Computed values

formula	case	theory	remark	log10(r/s⁻¹) for barrier crossing per vacant site from the gas at 1 Torr and 25 °C	log10(r/s⁻¹) for barrier crossing per vacant site from the gas at 1 Torr and 250 °C	log10(r/s⁻¹) for barrier crossing per vacant site from the gas at 1 Torr and 600 °C	base-10 logarithm of the first-order rate constant in s⁻¹ for reaction of the adsorbed reactant at 25 °C
α-cristobalite SiO2(101) with a surface chlorine density of 4.9 nm⁻²	etch step (*O)2SiCl2 + HCl(g) → (*O)SiCl3 + *OH (HCl breaking the Si-O back bond; once the site has reacted with 1 HCl), 1.63 nm² cell	transition-state theory on r2SCAN+rVV10	this method missed its lab check on barriers	-22.8	-12.3	-6.5	-15.8